First-principles data

crystal	case	method	remark	result
bare Si(100)-p(2×2), buckled-dimer reconstruction	reaction HfCp(NMe2)3 → Hf(C5H5)(NMe2)2* + NMe2* (dissociative adsorption), 1.18 nm² surface cell	RPBE//r2SCAN+rVV10	not checked against measurements	precursor-state adsorption energy before reaction (negative = bound) 0.08 eV
amorphous Si3N4 with 4.3 NH2 and 4.3 NH per nm²	reaction NH2* + H2O2 → OOH* + NH3 (surface group's replacement), 1.16 nm² supercell	RPBE//r2SCAN+rVV10	not checked against measurements; one patch of a glass that a learned potential made	energy of adsorption of the unreacted species (exothermic taken as negative) -0.30 eV; energy of the separated products relative to the separated reactants for the best site identified -0.60 eV